Relaxed structures from a DFT study of Mg in place of Ga at the 180° domain wall on (11-20) in wurtzite GaN

They can include metastable forms and reference structures, such as a clean host or a free molecule. Learned potentials proposed many of the starting structures, and made any amorphous part.

The defect with the wall at one place (Ga119MgN120, charge -1), relaxed in r2SCAN+rVV10:
240
Lattice="10.3488 0 0 0 11.0052 0 0.0009 2.7505 23.9383" pbc="T T T"
N 2.856 3.034 0.849
N 8.029 3.036 0.849
N 0.269 4.857 0.848
N 5.442 4.857 0.847
N 2.856 8.537 0.847
N 8.03 8.538 0.847
Ga 4.833 8.554 0.85
N 0.27 10.359 0.849
N 5.443 10.359 0.847
Ga 4.833 3.052 0.851
Ga 10.006 3.052 0.855
Ga 2.245 4.839 0.85
Ga 7.419 4.84 0.85
Ga 10.007 8.555 0.851
Ga 2.246 10.341 0.851
Ga 7.42 10.343 0.85
N 2.867 0.282 2.415
Ga 4.809 0.28 2.408
N 8.041 0.282 2.415
Ga 9.984 0.281 2.408
N 0.28 2.106 2.417
Ga 2.222 2.108 2.408
N 5.454 2.106 2.415
Ga 7.396 2.109 2.409
N 2.867 5.785 2.414
Ga 4.809 5.783 2.407
N 8.041 5.785 2.414
Ga 9.984 5.784 2.406
N 0.28 7.609 2.415
Ga 2.222 7.611 2.407
N 5.454 7.609 2.414
Ga 7.396 7.612 2.407
N 2.862 3.027 3.999
Ga 4.809 3.031 4
N 8.036 3.027 3.999
Ga 9.984 3.032 4
N 0.274 4.864 3.996
Ga 2.222 4.86 3.998
N 5.449 4.864 3.998
Ga 7.397 4.86 3.999
N 2.861 8.53 3.998
Ga 4.809 8.534 4
N 8.036 8.53 3.998
Ga 9.984 8.534 3.999
N 0.274 10.367 3.998
Ga 2.222 10.362 4
N 5.449 10.367 3.999
Ga 7.397 10.363 4
N 0.28 2.106 5.582
Ga 2.222 2.108 5.592
N 5.454 2.106 5.583
Ga 7.397 2.109 5.593
N 2.868 5.785 5.58
Ga 4.81 5.783 5.591
N 8.041 5.785 5.582
Ga 9.984 5.783 5.588
N 0.28 7.609 5.581
Ga 2.222 7.611 5.591
N 5.454 7.609 5.583
Ga 7.397 7.611 5.591
N 2.867 11.287 5.582
Ga 4.81 11.285 5.592
N 8.041 11.288 5.583
Ga 9.984 11.286 5.591
N 2.857 3.033 7.15
Ga 4.833 3.051 7.15
Ga 10.007 3.052 7.147
Ga 2.248 4.838 7.146
Ga 7.42 4.84 7.148
N 0.273 4.855 7.14
N 5.443 4.856 7.149
N 2.857 8.537 7.149
N 8.03 8.538 7.149
Ga 4.833 8.554 7.149
Ga 10.007 8.555 7.147
Ga 2.246 10.341 7.148
Ga 7.42 10.343 7.149
N 0.27 10.359 7.147
N 8.03 3.036 7.15
N 5.443 10.359 7.151
N 4.9 2.104 8.841
N 10.075 2.103 8.835
Ga 0.337 5.803 8.841
N 2.315 5.785 8.835
N 7.485 5.787 8.838
N 4.9 7.607 8.84
N 10.075 7.607 8.835
N 2.313 11.287 8.84
N 7.487 11.289 8.84
Ga 2.923 2.088 8.853
Ga 8.099 2.089 8.853
Ga 5.51 5.802 8.852
Ga 2.924 7.589 8.852
Ga 8.098 7.59 8.852
Ga 0.336 11.304 8.85
Ga 5.511 11.305 8.853
Ga 0.353 3.034 10.405
N 2.298 3.033 10.406
Ga 5.532 3.033 10.409
N 7.474 3.034 10.408
Ga 2.941 4.86 10.409
N 4.884 4.856 10.404
Ga 8.122 4.862 10.408
N 10.061 4.859 10.381
Ga 0.356 8.528 10.409
N 2.299 8.534 10.406
Ga 5.531 8.532 10.41
N 7.473 8.535 10.406
Ga 2.945 10.359 10.408
N 4.887 10.358 10.408
Ga 8.12 10.36 10.408
N 10.061 10.354 10.4
Ga 2.939 2.111 12.003
N 4.888 2.11 11.991
Ga 8.12 2.109 12.003
N 10.065 2.097 11.977
Ga 0.345 5.766 12.001
N 2.302 5.776 11.989
Ga 5.528 5.78 12
N 7.469 5.782 11.985
Ga 2.933 7.608 12.005
N 4.884 7.615 11.993
Ga 8.119 7.61 12.003
N 10.066 7.615 11.99
Ga 0.356 11.282 11.993
N 2.305 11.279 11.99
Ga 5.528 11.284 12.002
N 7.475 11.28 11.991
N 10.033 4.817 13.505
Ga 0.342 3.035 13.574
N 2.301 3.024 13.58
Ga 5.526 3.026 13.586
N 7.468 3.017 13.584
Ga 2.939 4.869 13.6
N 4.9 4.857 13.576
Ga 8.125 4.856 13.577
Ga 0.343 8.534 13.599
N 2.301 8.533 13.583
Ga 5.526 8.531 13.586
N 7.468 8.535 13.575
Ga 2.935 10.362 13.587
N 4.886 10.368 13.583
Ga 8.118 10.362 13.584
N 10.064 10.381 13.572
Ga 2.93 2.113 15.174
N 4.882 2.109 15.174
Ga 8.116 2.11 15.174
N 10.064 2.111 15.174
Mg 0.332 5.777 15.174
N 2.373 5.778 15.174
Ga 5.526 5.779 15.174
N 7.48 5.778 15.174
Ga 2.939 7.596 15.174
N 4.9 7.622 15.174
Ga 8.125 7.622 15.174
N 10.033 7.7 15.174
Ga 0.346 11.284 15.174
N 2.298 11.28 15.174
Ga 5.526 11.283 15.174
N 7.475 11.278 15.174
Ga 2.94 4.869 16.747
Ga 0.343 8.534 16.748
Ga 0.342 3.036 16.773
N 2.301 3.024 16.767
Ga 5.526 3.026 16.762
N 7.468 3.016 16.765
N 10.033 4.817 16.843
N 4.9 4.857 16.772
Ga 8.125 4.856 16.77
N 2.301 8.533 16.764
Ga 5.526 8.531 16.762
N 7.468 8.534 16.773
Ga 2.935 10.362 16.761
N 4.886 10.368 16.765
Ga 8.118 10.362 16.763
N 10.064 10.382 16.776
Ga 2.937 2.112 18.348
Ga 8.119 2.11 18.348
Ga 0.344 5.764 18.349
Ga 2.932 7.61 18.345
Ga 8.117 7.611 18.348
Ga 5.527 11.282 18.349
N 4.887 2.109 18.357
N 2.302 5.777 18.358
Ga 5.526 5.778 18.351
N 7.469 5.783 18.363
N 4.884 7.613 18.355
N 10.065 7.613 18.357
Ga 0.354 11.28 18.358
N 2.305 11.28 18.357
N 7.475 11.281 18.357
N 10.065 13.101 18.371
Ga 0.352 3.032 19.937
N 2.303 3.027 19.946
Ga 5.53 3.03 19.934
N 7.479 3.028 19.944
Ga 2.94 4.862 19.933
N 4.889 4.862 19.948
Ga 8.121 4.863 19.935
Ga 0.354 8.526 19.934
N 2.304 8.528 19.946
Ga 5.53 8.529 19.932
N 7.478 8.529 19.946
Ga 2.943 10.361 19.935
N 4.892 10.364 19.944
Ga 8.118 10.361 19.935
N 10.066 4.864 19.97
N 10.066 10.359 19.951
Ga 0.359 5.783 21.54
N 2.302 5.784 21.533
Ga 5.533 5.782 21.529
N 7.474 5.784 21.533
Ga 2.946 7.609 21.529
N 4.888 7.608 21.529
Ga 8.12 7.609 21.529
N 10.062 7.608 21.534
Ga 0.358 11.284 21.53
N 2.301 11.286 21.529
Ga 5.533 11.285 21.528
N 7.475 11.287 21.529
Ga 2.945 13.113 21.528
N 4.888 13.11 21.528
Ga 8.121 13.113 21.528
N 10.062 13.109 21.534
N 2.314 3.033 23.097
N 7.488 3.034 23.096
Ga 0.337 3.051 23.087
Ga 5.512 3.051 23.085
Ga 2.925 4.838 23.086
Ga 8.1 4.839 23.087
N 4.901 4.855 23.098
N 10.076 4.855 23.106
N 2.314 8.537 23.096
N 7.488 8.537 23.096
Ga 0.337 8.554 23.086
Ga 5.512 8.554 23.084
Ga 2.925 10.341 23.085
Ga 8.099 10.342 23.085
N 4.901 10.358 23.095
N 10.076 10.358 23.099

The defect with the wall at one place (Ga119MgN120, charge -1), relaxed in r2SCAN+rVV10:
240
Lattice="10.3488 0 0 0 11.0052 0 0.0009 2.7505 23.9383" pbc="T T T"
N 2.857 3.036 0.846
N 8.03 3.034 0.845
N 0.268 4.854 0.841
N 5.444 4.856 0.846
N 2.859 8.539 0.843
N 8.029 8.537 0.84
Ga 10.006 8.555 0.846
N 0.269 10.359 0.84
N 5.444 10.359 0.845
Ga 4.832 3.052 0.859
Ga 10.007 3.051 0.856
Ga 2.244 4.841 0.859
Ga 7.421 4.84 0.858
Ga 4.834 8.554 0.857
Ga 2.245 10.342 0.857
Ga 7.42 10.341 0.857
N 2.87 0.282 2.411
Ga 4.812 0.278 2.416
N 8.045 0.281 2.411
N 0.283 2.101 2.406
Ga 2.224 2.106 2.413
N 5.457 2.105 2.413
Ga 7.399 2.105 2.413
N 2.87 5.786 2.413
Ga 4.812 5.785 2.414
N 8.046 5.784 2.411
Ga 9.99 5.786 2.411
N 0.283 7.611 2.386
Ga 2.222 7.614 2.413
N 5.46 7.608 2.409
Ga 7.403 7.612 2.415
Ga 9.988 11.28 2.414
N 2.869 3.027 3.996
Ga 4.816 3.03 4.007
N 8.038 3.026 3.995
Ga 9.988 3.029 3.998
N 0.279 4.849 3.982
Ga 2.224 4.861 4.008
N 5.456 4.862 3.996
Ga 7.405 4.863 4.008
N 2.875 8.534 3.99
Ga 4.816 8.532 4.006
N 8.042 8.528 3.995
Ga 9.999 8.518 4.006
N 0.279 10.366 3.995
Ga 2.226 10.362 4.008
N 5.46 10.367 3.998
Ga 7.411 10.36 4.011
N 0.311 7.569 5.51
N 0.28 2.128 5.577
Ga 2.227 2.109 5.59
N 5.458 2.115 5.589
Ga 7.409 2.109 5.592
N 2.876 5.769 5.589
Ga 4.818 5.778 5.591
N 8.043 5.776 5.586
Ga 10.002 5.787 5.579
Ga 2.219 7.608 5.582
N 5.444 7.609 5.581
Ga 7.405 7.621 5.605
N 2.876 11.287 5.581
Ga 4.818 11.283 5.591
N 8.043 11.285 5.589
Ga 10.002 11.286 5.605
N 2.869 3.025 7.18
Ga 4.818 3.029 7.18
N 8.046 3.027 7.179
Ga 9.998 3.031 7.18
N 0.281 4.863 7.179
Ga 2.228 4.862 7.18
N 5.462 4.861 7.18
Ga 7.414 4.865 7.18
N 2.864 8.53 7.18
Ga 4.818 8.53 7.18
N 7.971 8.53 7.179
Mg 10.012 8.529 7.18
Ga 7.405 10.348 7.18
Ga 2.22 10.374 7.18
N 5.444 10.374 7.18
N 0.312 10.452 7.179
N 0.28 2.128 8.782
Ga 2.227 2.109 8.769
N 5.458 2.115 8.77
Ga 7.409 2.108 8.766
N 2.876 5.768 8.77
Ga 4.818 5.778 8.767
N 8.044 5.776 8.773
Ga 10.002 5.787 8.779
N 0.311 7.569 8.848
Ga 2.22 7.607 8.776
N 5.444 7.609 8.778
Ga 7.405 7.621 8.753
N 2.877 11.286 8.778
Ga 4.818 11.283 8.767
N 8.043 11.285 8.77
Ga 10.002 11.286 8.754
N 2.87 3.027 10.362
Ga 4.818 3.028 10.355
N 8.04 3.027 10.363
Ga 9.99 3.027 10.364
N 0.28 4.848 10.377
Ga 2.226 4.862 10.354
N 5.457 4.86 10.363
Ga 7.407 4.864 10.354
N 2.876 8.535 10.369
Ga 4.818 8.53 10.356
N 8.043 8.529 10.363
Ga 10.001 8.516 10.355
N 0.28 10.365 10.363
Ga 2.227 10.363 10.353
N 5.461 10.365 10.36
Ga 7.412 10.362 10.351
Ga 2.226 2.108 11.94
Ga 7.402 2.107 11.94
N 2.866 5.78 11.949
Ga 4.814 5.782 11.939
Ga 9.993 5.784 11.943
Ga 2.223 7.615 11.941
Ga 7.405 7.614 11.939
Ga 4.815 11.281 11.938
Ga 9.99 11.278 11.939
N 0.278 2.106 11.957
N 5.453 2.11 11.95
N 8.042 5.779 11.951
N 0.278 7.616 11.976
N 5.455 7.614 11.953
N 2.867 11.281 11.951
N 8.041 11.28 11.951
N 2.869 3.034 13.534
Ga 4.811 3.031 13.534
N 8.043 3.033 13.534
Ga 9.986 3.031 13.536
N 0.282 4.856 13.539
Ga 2.224 4.86 13.533
N 5.456 4.857 13.534
Ga 7.399 4.859 13.533
N 2.87 8.536 13.538
Ga 4.812 8.533 13.535
N 8.042 8.536 13.538
Ga 9.985 8.535 13.545
N 0.282 10.36 13.539
Ga 2.224 10.361 13.535
N 5.456 10.36 13.534
Ga 7.399 10.361 13.534
N 0.269 2.105 15.104
Ga 2.245 2.088 15.091
N 5.443 2.105 15.101
Ga 7.42 2.088 15.09
N 2.856 5.786 15.101
Ga 4.833 5.803 15.09
N 8.03 5.785 15.102
Ga 10.008 5.803 15.093
N 0.268 7.607 15.112
Ga 2.244 7.591 15.092
N 5.443 7.607 15.103
Ga 7.419 7.59 15.092
N 2.857 11.289 15.102
Ga 4.833 11.305 15.09
N 8.03 11.288 15.102
Ga 10.007 11.306 15.092
N 2.314 3.035 16.791
N 7.487 3.034 16.791
Ga 0.337 3.052 16.795
Ga 5.511 3.051 16.794
Ga 2.924 4.84 16.794
Ga 8.098 4.839 16.794
N 4.901 4.856 16.791
N 10.074 4.856 16.793
N 2.315 8.538 16.793
N 7.488 8.537 16.792
Ga 0.338 8.555 16.799
Ga 5.511 8.554 16.795
Ga 2.925 10.342 16.794
Ga 8.099 10.341 16.794
N 4.901 10.359 16.791
N 10.075 10.359 16.792
Ga 2.947 2.108 18.351
Ga 8.122 2.108 18.351
Ga 0.36 5.783 18.352
N 2.303 5.785 18.358
Ga 5.535 5.782 18.351
N 7.477 5.784 18.358
Ga 2.948 7.611 18.352
N 4.89 7.609 18.359
Ga 8.122 7.61 18.352
N 10.064 7.609 18.361
Ga 0.36 11.286 18.35
N 2.303 11.288 18.358
Ga 5.535 11.285 18.351
N 7.477 11.287 18.358
N 4.89 13.111 18.358
N 10.064 13.112 18.358
Ga 0.36 3.031 19.943
N 2.308 3.027 19.942
Ga 5.535 3.031 19.943
N 7.483 3.027 19.942
Ga 2.947 4.86 19.943
N 4.895 4.864 19.942
Ga 8.122 4.859 19.943
N 10.07 4.864 19.942
Ga 0.36 8.534 19.944
N 2.308 8.53 19.943
Ga 5.535 8.534 19.944
N 7.482 8.529 19.943
Ga 2.947 10.363 19.943
N 4.895 10.366 19.941
Ga 8.122 10.362 19.942
N 10.07 10.366 19.939
Ga 0.36 5.783 21.535
N 2.303 5.785 21.527
Ga 5.535 5.782 21.535
N 7.477 5.784 21.526
Ga 2.947 7.611 21.536
N 4.89 7.608 21.527
Ga 8.122 7.61 21.535
N 10.064 7.608 21.526
Ga 0.36 11.285 21.531
N 2.303 11.288 21.525
Ga 5.534 11.285 21.534
N 7.476 11.287 21.524
Ga 2.947 13.114 21.535
N 4.89 13.111 21.526
Ga 8.122 13.113 21.535
N 10.064 13.112 21.525
N 2.314 3.035 23.093
N 7.488 3.034 23.093
Ga 0.337 3.052 23.091
Ga 5.511 3.051 23.093
Ga 2.924 4.84 23.093
Ga 8.098 4.838 23.092
N 4.901 4.856 23.094
N 10.074 4.856 23.091
N 2.314 8.538 23.094
N 7.487 8.535 23.093
Ga 0.337 8.554 23.091
Ga 5.511 8.553 23.093
Ga 2.925 10.342 23.092
Ga 8.096 10.341 23.089
N 4.902 10.358 23.092
N 10.072 10.357 23.084

The defect with the wall at one place (Ga119MgN120, charge -1), relaxed in r2SCAN+rVV10:
240
Lattice="10.3488 0 0 0 11.0052 0 0.0009 2.7505 23.9383" pbc="T T T"
N 2.854 3.034 0.844
N 8.028 3.034 0.844
N 0.267 4.856 0.845
N 5.441 4.856 0.845
N 2.854 8.537 0.845
N 8.028 8.537 0.846
N 0.267 10.358 0.842
N 5.441 10.358 0.844
Ga 4.831 3.051 0.852
Ga 10.005 3.052 0.851
Ga 2.244 4.838 0.852
Ga 7.418 4.839 0.852
Ga 4.831 8.554 0.852
Ga 10.005 8.554 0.853
Ga 2.243 10.341 0.85
Ga 7.417 10.341 0.851
N 2.866 0.281 2.41
Ga 4.808 0.28 2.408
N 8.04 0.282 2.411
Ga 9.982 0.28 2.404
N 0.278 2.106 2.41
Ga 2.221 2.107 2.408
N 5.453 2.106 2.412
Ga 7.395 2.108 2.408
N 2.866 5.784 2.411
Ga 4.808 5.782 2.409
N 8.04 5.784 2.412
Ga 9.983 5.783 2.408
N 0.279 7.608 2.411
Ga 2.221 7.61 2.409
N 5.453 7.608 2.412
Ga 7.395 7.61 2.41
N 2.861 3.026 3.994
Ga 4.809 3.03 4.002
N 8.035 3.027 3.995
Ga 9.983 3.031 3.999
N 0.273 4.864 3.994
Ga 2.221 4.859 4
N 5.448 4.863 3.996
Ga 7.396 4.86 4.002
N 2.861 8.528 3.995
Ga 4.809 8.533 4.002
N 8.035 8.529 3.996
Ga 9.983 8.533 4
N 0.274 10.365 3.987
Ga 2.221 10.361 3.999
N 5.448 10.365 3.994
Ga 7.396 10.362 4
N 0.279 2.105 5.575
Ga 2.221 2.106 5.59
N 5.454 2.106 5.581
Ga 7.397 2.108 5.593
N 2.868 5.784 5.579
Ga 4.81 5.782 5.593
N 8.04 5.785 5.582
Ga 9.984 5.782 5.592
N 0.278 7.607 5.578
Ga 2.22 7.61 5.592
N 5.455 7.608 5.581
Ga 7.398 7.612 5.595
N 2.869 11.287 5.575
Ga 4.81 11.284 5.591
N 8.041 11.287 5.578
Ga 9.985 11.284 5.583
N 2.855 3.031 7.146
N 8.032 3.035 7.147
Ga 10.01 3.046 7.149
N 0.273 4.85 7.14
Ga 2.248 4.835 7.146
N 5.442 4.853 7.149
N 2.856 8.535 7.147
N 8.03 8.541 7.15
Ga 4.831 8.554 7.15
Ga 10.009 8.558 7.149
Ga 2.247 10.342 7.147
N 0.277 10.358 7.125
N 5.441 10.358 7.145
Ga 4.83 3.048 7.152
Ga 7.42 4.837 7.151
Ga 7.419 10.346 7.151
N 4.89 2.105 8.842
N 10.078 2.104 8.836
Ga 0.339 5.798 8.842
N 2.317 5.782 8.835
N 7.483 5.785 8.839
N 4.897 7.605 8.838
N 10.077 7.591 8.823
Ga 0.327 11.29 8.848
N 2.314 11.283 8.835
N 7.472 11.296 8.835
Ga 2.912 2.083 8.855
Ga 8.103 2.086 8.854
Ga 5.509 5.802 8.852
Ga 2.92 7.59 8.852
Ga 8.104 7.589 8.853
Ga 5.506 11.306 8.851
N 10.028 10.314 10.325
Ga 0.347 3.034 10.42
N 2.298 3.034 10.409
Ga 5.531 3.032 10.406
N 7.466 3.037 10.401
Ga 2.94 4.854 10.406
N 4.884 4.86 10.41
Ga 8.122 4.856 10.405
N 10.062 4.873 10.398
Ga 0.347 8.54 10.392
N 2.298 8.53 10.406
Ga 5.531 8.532 10.405
N 7.466 8.524 10.409
Ga 2.945 10.367 10.42
N 4.897 10.354 10.403
Ga 8.127 10.355 10.396
Ga 2.942 2.09 11.999
N 4.902 2.12 11.996
Ga 8.127 2.118 11.999
N 10.034 2.197 11.996
Ga 0.349 5.783 11.999
N 2.3 5.776 11.996
Ga 5.528 5.781 11.999
N 7.477 5.774 11.996
Ga 2.932 7.614 11.999
N 4.884 7.612 11.996
Ga 8.119 7.612 11.999
N 10.066 7.614 11.995
Mg 0.333 11.278 11.996
N 2.374 11.278 11.995
Ga 5.528 11.282 11.999
N 7.481 11.279 11.997
Ga 0.343 3.03 13.57
N 2.302 3.03 13.587
Ga 5.526 3.028 13.584
N 7.469 3.031 13.595
Ga 2.936 4.858 13.583
N 4.887 4.864 13.588
Ga 8.118 4.859 13.585
N 10.065 4.878 13.599
Ga 0.343 8.537 13.596
N 2.301 8.526 13.59
Ga 5.526 8.528 13.584
N 7.468 8.519 13.587
Ga 2.94 10.371 13.569
N 4.901 10.359 13.595
Ga 8.125 10.358 13.593
N 10.033 10.319 13.665
Ga 2.932 2.106 15.167
N 4.884 2.11 15.178
Ga 8.117 2.108 15.17
N 10.065 2.11 15.18
Ga 0.355 5.777 15.18
N 2.305 5.777 15.18
Ga 5.527 5.779 15.172
N 7.475 5.777 15.18
Ga 2.938 7.614 15.17
N 4.888 7.611 15.18
Ga 8.119 7.612 15.171
N 10.065 7.598 15.193
Ga 0.344 11.267 15.171
N 2.302 11.279 15.18
Ga 5.527 11.281 15.173
N 7.469 11.285 15.186
Ga 0.353 3.021 16.758
N 2.303 3.026 16.768
Ga 5.528 3.024 16.757
N 7.477 3.027 16.768
Ga 2.942 4.859 16.759
N 4.891 4.86 16.767
Ga 8.117 4.859 16.76
N 10.065 4.855 16.773
Ga 0.35 8.533 16.762
N 2.302 8.53 16.768
Ga 5.529 8.531 16.759
N 7.478 8.531 16.766
Ga 2.938 10.365 16.758
N 4.888 10.363 16.77
Ga 8.12 10.367 16.76
N 10.066 10.365 16.792
Ga 2.942 2.11 18.348
Ga 8.117 2.109 18.349
Ga 5.53 5.778 18.348
Ga 2.942 7.613 18.348
Ga 8.118 7.614 18.348
Ga 5.529 11.28 18.349
N 4.892 2.109 18.355
N 10.066 2.11 18.36
Ga 0.355 5.777 18.351
N 2.305 5.778 18.355
N 7.479 5.779 18.355
N 4.892 7.612 18.355
N 10.066 7.611 18.36
Ga 0.356 11.281 18.359
N 2.306 11.281 18.359
N 7.478 11.281 18.358
Ga 0.357 3.029 19.936
N 2.306 3.027 19.943
Ga 5.532 3.028 19.935
N 7.48 3.027 19.944
Ga 2.945 4.86 19.935
N 4.893 4.862 19.942
Ga 8.119 4.86 19.935
N 10.068 4.862 19.946
Ga 0.357 8.531 19.937
N 2.306 8.529 19.943
Ga 5.532 8.531 19.935
N 7.48 8.529 19.943
Ga 2.945 10.362 19.937
N 4.893 10.364 19.945
Ga 8.119 10.363 19.937
N 10.067 10.364 19.953
Ga 0.359 5.782 21.531
N 2.302 5.783 21.527
Ga 5.534 5.782 21.53
N 7.476 5.783 21.527
Ga 2.946 7.609 21.53
N 4.889 7.608 21.527
Ga 8.121 7.609 21.53
N 10.063 7.608 21.529
Ga 0.359 11.285 21.535
N 2.302 11.286 21.528
Ga 5.534 11.284 21.531
N 7.476 11.286 21.529
Ga 2.946 13.112 21.53
N 4.889 13.11 21.526
Ga 8.121 13.112 21.53
N 10.063 13.111 21.528
N 2.313 3.034 23.093
N 7.487 3.034 23.093
Ga 0.337 3.051 23.086
Ga 5.511 3.05 23.086
Ga 2.924 4.838 23.086
Ga 8.098 4.838 23.086
N 4.9 4.855 23.093
N 10.074 4.855 23.094
N 2.313 8.536 23.094
N 7.487 8.536 23.094
Ga 0.336 8.553 23.087
Ga 5.511 8.553 23.086
Ga 2.924 10.34 23.087
Ga 8.098 10.341 23.087
N 4.9 10.357 23.094
N 10.074 10.357 23.097

The defect with the wall at one place (Ga119MgN120, charge -1), relaxed in r2SCAN+rVV10:
240
Lattice="10.3488 0 0 0 11.0052 0 0.0009 2.7505 23.9383" pbc="T T T"
N 2.853 3.034 0.844
N 8.026 3.034 0.844
N 0.265 4.856 0.845
N 5.44 4.856 0.845
N 2.853 8.536 0.845
N 8.026 8.537 0.845
N 0.265 10.358 0.842
N 5.439 10.359 0.844
Ga 4.829 3.052 0.852
Ga 10.003 3.052 0.851
Ga 2.242 4.838 0.852
Ga 7.416 4.839 0.852
Ga 4.829 8.554 0.852
Ga 10.003 8.554 0.853
Ga 2.241 10.341 0.851
Ga 7.415 10.341 0.851
N 2.863 0.281 2.41
Ga 4.805 0.28 2.407
N 8.037 0.282 2.409
Ga 9.98 0.28 2.404
N 0.276 2.106 2.41
Ga 2.218 2.107 2.407
N 5.45 2.106 2.411
Ga 7.392 2.108 2.407
N 2.863 5.784 2.412
Ga 4.805 5.783 2.408
N 8.037 5.784 2.411
Ga 9.98 5.783 2.407
N 0.276 7.608 2.411
Ga 2.218 7.61 2.408
N 5.45 7.609 2.412
Ga 7.393 7.61 2.408
N 2.857 3.027 3.995
Ga 4.806 3.029 4.003
N 8.031 3.028 3.994
Ga 9.981 3.029 4.002
N 0.271 4.862 3.993
Ga 2.219 4.86 4.003
N 5.445 4.863 3.995
Ga 7.394 4.862 4.003
N 2.858 8.529 3.995
Ga 4.807 8.531 4.003
N 8.032 8.53 3.995
Ga 9.981 8.531 4.002
N 0.271 10.364 3.987
Ga 2.219 10.363 4.002
N 5.445 10.365 3.993
Ga 7.393 10.364 4.001
N 0.27 2.111 5.579
Ga 2.218 2.108 5.587
N 5.445 2.111 5.584
Ga 7.394 2.11 5.587
N 2.858 5.778 5.584
Ga 4.807 5.78 5.588
N 8.033 5.78 5.582
Ga 9.982 5.779 5.585
N 0.27 7.612 5.58
Ga 2.219 7.612 5.587
N 5.447 7.613 5.583
Ga 7.396 7.614 5.589
N 2.859 11.281 5.581
Ga 4.806 11.283 5.585
N 8.032 11.282 5.578
Ga 9.981 11.282 5.578
N 0.279 10.36 7.146
N 2.861 3.029 7.168
Ga 4.802 3.03 7.183
N 8.037 3.035 7.165
Ga 9.981 3.025 7.183
N 0.276 4.851 7.161
Ga 2.217 4.854 7.181
N 5.451 4.856 7.168
Ga 7.394 4.859 7.181
N 2.866 8.534 7.165
Ga 4.806 8.535 7.181
N 8.04 8.537 7.17
Ga 9.985 8.536 7.183
Ga 2.219 10.361 7.182
N 5.45 10.359 7.164
Ga 7.393 10.365 7.181
N 0.264 2.1 8.736
Ga 2.237 2.081 8.742
N 5.433 2.108 8.738
Ga 7.412 2.091 8.736
N 2.857 5.78 8.735
Ga 4.831 5.802 8.737
N 8.029 5.786 8.733
Ga 10.008 5.803 8.728
N 0.28 7.594 8.72
Ga 2.249 7.587 8.736
N 5.441 7.606 8.735
Ga 7.419 7.591 8.741
N 2.858 11.284 8.735
Ga 4.834 11.303 8.738
N 8.011 11.298 8.728
Ga 9.999 11.289 8.729
N 2.314 3.033 10.428
N 7.476 3.041 10.424
Ga 0.328 3.054 10.448
Ga 5.509 3.055 10.441
Ga 2.919 4.834 10.439
Ga 8.106 4.837 10.438
N 4.897 4.861 10.431
N 10.08 4.872 10.417
N 2.32 8.53 10.425
N 7.475 8.527 10.435
Ga 0.332 8.555 10.425
Ga 5.509 8.553 10.44
Ga 8.115 10.333 10.434
N 10.05 10.31 10.353
N 4.914 10.356 10.421
Ga 2.924 10.346 10.453
Ga 2.945 2.088 11.993
N 4.898 2.114 12.001
Ga 8.13 2.115 11.992
N 10.033 2.191 12.001
Ga 0.354 5.784 11.995
N 2.299 5.78 12.001
Ga 5.534 5.784 11.995
N 7.477 5.78 12
Ga 2.939 7.61 11.994
N 4.883 7.607 12.002
Ga 8.125 7.609 11.995
N 10.065 7.608 11.999
Mg 0.34 11.283 11.992
N 2.371 11.282 12.002
Ga 5.534 11.285 11.993
N 7.48 11.284 12.001
Ga 0.347 3.032 13.573
N 2.305 3.029 13.587
Ga 5.53 3.03 13.588
N 7.471 3.03 13.595
Ga 2.941 4.856 13.586
N 4.891 4.866 13.588
Ga 8.122 4.857 13.589
N 10.068 4.878 13.598
Ga 0.348 8.539 13.598
N 2.305 8.524 13.59
Ga 5.531 8.53 13.588
N 7.473 8.518 13.588
Ga 2.944 10.368 13.573
N 4.904 10.36 13.594
Ga 8.13 10.356 13.597
N 10.038 10.32 13.663
Ga 2.935 2.107 15.167
N 4.886 2.11 15.178
Ga 8.119 2.108 15.169
N 10.067 2.11 15.18
Ga 0.357 5.777 15.18
N 2.308 5.777 15.18
Ga 5.53 5.779 15.172
N 7.478 5.778 15.18
Ga 2.94 7.614 15.171
N 4.89 7.611 15.181
Ga 8.122 7.612 15.171
N 10.068 7.598 15.193
Ga 0.346 11.266 15.171
N 2.304 11.278 15.181
Ga 5.529 11.28 15.173
N 7.471 11.285 15.186
Ga 0.355 3.021 16.759
N 2.305 3.026 16.768
Ga 5.53 3.024 16.758
N 7.479 3.027 16.768
Ga 2.943 4.859 16.76
N 4.893 4.86 16.767
Ga 8.119 4.859 16.76
N 10.067 4.855 16.773
Ga 0.353 8.533 16.762
N 2.304 8.529 16.768
Ga 5.531 8.531 16.759
N 7.48 8.531 16.766
Ga 2.94 10.365 16.759
N 4.89 10.363 16.77
Ga 8.122 10.367 16.76
N 10.067 10.365 16.792
Ga 2.943 2.11 18.349
Ga 8.118 2.109 18.349
Ga 5.531 5.778 18.348
Ga 2.943 7.613 18.348
Ga 8.119 7.614 18.348
Ga 5.531 11.28 18.35
N 4.893 2.109 18.355
N 10.067 2.11 18.36
Ga 0.356 5.777 18.351
N 2.306 5.778 18.355
N 7.48 5.779 18.355
N 4.893 7.612 18.355
N 10.068 7.611 18.36
Ga 0.357 11.281 18.359
N 2.307 11.281 18.359
N 7.479 11.281 18.358
Ga 0.358 3.029 19.936
N 2.307 3.027 19.944
Ga 5.532 3.028 19.935
N 7.481 3.027 19.943
Ga 2.945 4.86 19.935
N 4.894 4.862 19.943
Ga 8.12 4.86 19.935
N 10.068 4.862 19.946
Ga 0.357 8.531 19.938
N 2.307 8.529 19.944
Ga 5.532 8.531 19.935
N 7.481 8.529 19.943
Ga 2.946 10.362 19.937
N 4.894 10.364 19.945
Ga 8.12 10.363 19.937
N 10.068 10.364 19.953
Ga 0.359 5.782 21.531
N 2.301 5.783 21.527
Ga 5.533 5.782 21.53
N 7.475 5.783 21.526
Ga 2.946 7.609 21.53
N 4.888 7.608 21.527
Ga 8.12 7.609 21.53
N 10.063 7.608 21.529
Ga 0.359 11.285 21.535
N 2.302 11.286 21.529
Ga 5.533 11.284 21.531
N 7.475 11.286 21.528
Ga 2.946 13.112 21.53
N 4.888 13.11 21.526
Ga 8.12 13.112 21.53
N 10.063 13.111 21.528
N 2.312 3.033 23.093
N 7.486 3.033 23.093
Ga 0.336 3.051 23.086
Ga 5.51 3.051 23.086
Ga 2.923 4.838 23.086
Ga 8.097 4.838 23.086
N 4.899 4.856 23.093
N 10.073 4.855 23.094
N 2.312 8.536 23.094
N 7.486 8.536 23.094
Ga 0.335 8.553 23.087
Ga 5.51 8.553 23.086
Ga 2.923 10.34 23.087
Ga 8.097 10.34 23.087
N 4.899 10.358 23.094
N 10.073 10.357 23.097
